DFT results

crystal & system & theory & remark & energy change on adsorption of the intact reactant (negative if bound) [eV] & energy of reaction (infinitely separated reactants to product) [eV] \\
\hline
OH-functionalized amorphous SiO$_{2}$ at 4.1 OH/nm² & etch step (*O)3SiF + CF4(g) → (*O)2SiF2 + *OCF3 (CF4 breaking the Si-O back bond), site: Si, initial bonds: F 1.58 Å, O 1.60 Å, O 1.61 Å, O 1.63 Å, bond broken: 1.63 Å, cell area: 1.45 nm² & RPBE//r2SCAN+rVV10 & not checked against measurements; one patch of a glass that a learned potential made; one site of one small amorphous model; the reference surface relaxed to a lower form; the surface is metastable, as it has a lower form & 0.25 & -0.89 \\